Calculated properties

SevenNet-l3i5 (machine-learned potential) gives Al6Cu4AuPd (space group I4/mmm) (remark: doubtful: the cell and its end members may not have kept one structure) a mixing enthalpy with respect to P4/mmm PdCu2Al3 and P4/mmm AuCu2Al3 of 4.125 meV atom⁻¹.